First-principles data

RPBE//rev-vdW-DF2 run on protonation of adsorbed acac by NH3* to form Hacac* and NH2* on Ru(0001), Hacac: acetylacetone (enol), acac: acetylacetonate (remark: a lower minimum lies just before the saddle) finished: activation barrier from the separately adsorbed reactants = 1.14 eV